compound & space group & system & theory & result \\
\hline
SnBa (001) surface & Cmcm & 9.5 Å film & DFT-PBE & average nearest-neighbor distance 3.305 Å; slab thickness between the outermost nuclei 7.415 Å; minimum distance between any two atoms 2.917 Å \\
TlLiGe (10-10) surface & P6_3mc & 11.7 Å film & DFT-PBEsol & average nearest-neighbor distance 2.726 Å; slab thickness between the outermost nuclei 9.731 Å; minimum distance between any two atoms 2.502 Å \\
TlBiTe2 & R-3m & (11-20) surface, 11.2 Å film & DFT-PBEsol & average nearest-neighbor distance 3.098 Å; slab thickness between the outermost nuclei 8.984 Å; minimum distance between any two atoms 2.972 Å \\
B3N2P (11-20) surface & P3m1 & 6.9 Å film & DFT-PBEsol & average nearest-neighbor distance 1.588 Å; slab thickness between the outermost nuclei 6.738 Å; minimum distance between any two atoms 1.457 Å \\
MoTiN2 (11-20) surface & P-6m2 & 8.6 Å film & DFT-PBE & average nearest-neighbor distance 2.077 Å; slab thickness between the outermost nuclei 7.089 Å; minimum distance between any two atoms 1.979 Å \\
Au3In & Pmmn & (100) surface, 4.7 Å film & DFT (LDA) & average nearest-neighbor distance 2.896 Å; slab thickness between the outermost nuclei 2.450 Å; minimum distance between any two atoms 2.867 Å \\
KInTe2 & I4/mcm & (101) surface, 8.5 Å film & DFT-PBE & average nearest-neighbor distance 2.966 Å; slab thickness between the outermost nuclei 6.929 Å; minimum distance between any two atoms 2.652 Å \\
zinc-blende BP (110) surface & - & 16.1 Å film & DFT-PBE & average nearest-neighbor distance 1.948 Å; slab thickness between the outermost nuclei 14.74 Å; minimum distance between any two atoms 1.895 Å \\
Ti2ZrHfN4 (100) surface & I4/mmm & 4.4 Å film & DFT-PBEsol & average nearest-neighbor distance 2.110 Å; slab thickness between the outermost nuclei 2.292 Å; minimum distance between any two atoms 2.076 Å \\
LaSbO4 & Pbcn & (010) surface, 12.9 Å film & DFT-PBEsol & average nearest-neighbor distance 2.031 Å; slab thickness between the outermost nuclei 10.89 Å; minimum distance between any two atoms 1.925 Å \\
Ga2NAs (11-20) surface & R3m & 7.3 Å film & DFT-PBE & average nearest-neighbor distance 2.064 Å; slab thickness between the outermost nuclei 6.685 Å; minimum distance between any two atoms 1.904 Å \\
Cd2Br3Cl & - & 2D slab & DFT-r2SCAN & average nearest-neighbor distance 2.742 Å; geometric thickness (center to center of the outermost atoms) 3.174 Å; lattice parameter a 7.939 Å; mean interatomic distance between bromine and its 3 nearest neighbouring atoms 2.788 Å \\
NbVN2 (11-20) surface & P3m1 & 4.7 Å film & DFT-PBE & average nearest-neighbor distance 1.900 Å; slab thickness between the outermost nuclei 3.321 Å; minimum distance between any two atoms 1.851 Å \\
Sn4SSe7 & Pm & 2D slab, 2 layers & PBE+D3(BJ) & average nearest-neighbor distance 2.690 Å; geometric thickness (center to center of the outermost atoms) 9.244 Å; mean layer spacing 5.986 Å \\
β-Zr2N2S (11-20) surface & - & 5.4 Å film & DFT (LDA) & average nearest-neighbor distance 2.144 Å; slab thickness between the outermost nuclei 6.037 Å; minimum distance between any two atoms 2.030 Å \\
orthorhombic PtSi (010) surface & Pnma & 7.2 Å film & DFT-PBEsol & average nearest-neighbor distance 2.369 Å; slab thickness between the outermost nuclei 5.384 Å; minimum distance between any two atoms 2.341 Å \\